First-principles data

Within r²SCAN, Ba$_6$Zn$_2$Ta$_3$WO$_{18}$ (I4/mmm) is found to have a maximum local moment m$_{max}$ of 0.29 Bohr magnetons, a saturation magnetization of 0.00 T and a FM stabilisation energy against the most favourable competing order of -75 meV per magnetic atom.

Within r2SCAN+rVV10, Sc$_3$Te$_3$Se (I4$_1$32) is found to have a cell volume per atom of 26 Å³ per atom.

Within r²SCAN, LuY$_4$Co$_4$Al$_3$ (Cmcm) is found to have a cell volume per atom of 20 Å³ per atom.

A (010)-oriented surface of BiV$_3$O$_9$ (C222$_1$) was studied in r²SCAN, where its surface energy γ equals 0.2 J/m².

Ca$_{10}$FeMo$_9$O$_{40}$ (I$\bar{4}$) was studied in r2SCAN+U, where its formation energy per atom equals -2.6 eV atom⁻¹.

Pb31PtSe32 (P4/mmm) was studied in HSEsol, where its formation energy per atom equals -0.6 eV atom⁻¹.

Within r²SCAN, Pt$_2$TlIn (P$\bar{6}$m2) is found to have a bulk modulus K of 119 GPa.

Within HSE06, NaLiSc$_2$Hf$_4$S$_{12}$ (Cm) is found to have a computed minimum direct band gap of 2.73 eV and a computed band gap with SOC of 2.18 eV.

Within r²SCAN, Bi$_4$RuNb$_{11}$O$_{36}$ (P$\bar{1}$) is found to have a formation energy per atom of -2.5 eV atom⁻¹.

Within r2SCAN+rVV10, a (001)-oriented surface of Sr$_2$(CO$_3$)(OH)$_2$ (Cmcm) is found to have a semilocal ionization energy of 4.15 eV and an electron affinity (semilocal DFT) of 0.30 eV.

TlCaF5·H2O (Cm) was studied in r2SCAN+rVV10, where its layer exfoliation energy equals 84.8 meV/Å².

Sc$_4$Mg$_3$CdSb$_4$Te$_4$ (P4/mmm) was studied in r2SCAN+rVV10, where its computed electronic band gap equals 0.0 eV.